First-principles data

At the PBEsol (partly with r2SCAN force constants) + T-matrix and Boltzmann transport level, Mn on Ga's site in wurtzite GaN (P63mc) (charge +2, 2 unpaired electrons, no free-carrier scattering, 1e20 defects/cm³) (remark: the same calculation in r2SCAN missed its lab check on dopants that give free carriers; the defect's scattering is probably a little low; leaves out scattering by the defect's spin or reorientation; the change in the bonds probably reaches beyond the atoms calculated; from a small supercell, whose images affect the defect strongly) shows an in-plane (⊥ c) lattice thermal conductivity at 300 K of 149 W/(m·K) and a κL ∥ c at 300 K of 142 W/(m·K).
At the r2SCAN + T-matrix and Boltzmann transport level, substitutional Au on the C site (AuC) in 3C-SiC (F-43m) (q = +1, n_def = 1 × 10²⁰ cm⁻³, no scattering by free carriers) (remark: this method missed its lab check on dopants that give free carriers; the defect's scattering is probably a little low; rough, as its electronic state depends on the k-points) shows a κph at 300 K for a 20 nm phonon-boundary scattering length of 28.1 W/(m·K), a κph at 300 K for a 100 nm phonon-boundary scattering length of 57.6 W/(m·K) and a κph at 300 K for a 1000 nm phonon-boundary scattering length of 85.7 W/(m·K).
According to PBEsol (partly with r2SCAN force constants) + T-matrix and Boltzmann transport, substitutional Pt on the Ga site (PtGa) in ZnInGaO4 (R3m) (ordered model, q = 0, 1 unpaired electron(s), 1×10²⁰ cm⁻³ defects, direction-averaged) (remark: the same calculation in r2SCAN missed its lab check; leaves out scattering by the defect's spin or reorientation; the real, disordered material conducts heat much less well) has a lattice thermal conductivity at 300 K with defect scattering from the mass difference only of 19.4 W/(m·K) and a lattice thermal conductivity at 300 K with defect scattering from force-constant changes only of 16.9 W/(m·K).
According to HSE06 (partly with r2SCAN force constants) + T-matrix and Boltzmann transport, substitutional Pb on the In site (PbIn) in bixbyite In2O3 (In site with C2 symmetry, charge state +1, free-carrier scattering neglected, defect concentration 1 × 10²⁰ cm⁻³) (remark: the same calculation in r2SCAN missed its lab check on dopants that give free carriers; the defect's scattering is probably a little low) has a lattice thermal conductivity at 300 K with defect scattering from force-constant changes only of 12.6 W/(m·K).
At the HSE06 (partly with r2SCAN force constants) + T-matrix and Boltzmann transport level, Rh on Ga's site in β-Ga2O3 (C2/m) (octahedral Ga site, neutral, 1e20 defects/cm³, averaged over directions) (remark: the same calculation in r2SCAN missed its lab check) shows a κph at 300 K for a 20 nm phonon-boundary scattering length of 5.47 W/(m·K), a κph at 300 K for a 100 nm phonon-boundary scattering length of 8.76 W/(m·K) and a κph at 300 K for a 1000 nm phonon-boundary scattering length of 13.1 W/(m·K).
According to PBEsol (partly with r2SCAN force constants) + T-matrix and Boltzmann transport, V on Al's site in α-Al2O3 (R-3c) (neutral, 2 unpaired electrons, averaged over directions) (remark: the same calculation in r2SCAN missed its lab check; leaves out scattering by the defect's spin or reorientation; sensitive to a small gap between the defect's levels) has a kL (300 K, defect conc. 1e17 cm⁻³) of 36.5 W/(m·K), a 300 K lattice thermal conductivity at a defect density of 1E18 cm-3 of 36.4 W/(m·K), a 300 K lattice thermal conductivity at a defect density of 1E19 cm-3 of 36.0 W/(m·K), a lattice thermal conductivity κL (300 K, 1e20 defects/cm³) of 33.0 W/(m·K) and a kL (300 K, defect conc. 1e21 cm⁻³) of 22.5 W/(m·K).